AlPSiS, neutral S on the P site in a sheet, calculated in a cell of 48 atoms by r²SCAN+D4 => largest spin moment on one atom 0.042 μB
two-layer pseudowollastonite (CaSiO3), Hf replacing Ca (site 2 of 2), 1/6 substitution by DFT-PBEsol (remark: doubtful: two programs disagree under PBEsol) => largest spin moment on one atom 0.532 μB